First-principles data

Within DFT (r2SCAN), orthorhombic Na2Ba4O3 (space group C222) is found to have a V/N of 39.0 Å3/atom.